DFT results

Within TASK, interstitial O near the interface of Al2O3 on cation-terminated In0.5Ga0.5As(001) (0.7 Å into the In0.5Ga0.5As from interface 2, the lower cation-terminated (001) face of In0.5Ga0.5As against Al2O3, bonded to 1 As + 1 In at charge +2, bonded to 1 Al + 1 Ga + 1 In at charge -2) (remark: one site in one model; shallow levels aren't counted; includes a wider rearrangement of the stack; the defect moves or rebonds away from this site; a charge may be bound only by the small cell; its depth differs with its charge) is found to have a stable charge state q at E_F = E_V (In0.5Ga0.5As) of 0.00 e and a lowest-energy charge state with the Fermi level at the In0.5Ga0.5As CBM of -2 e.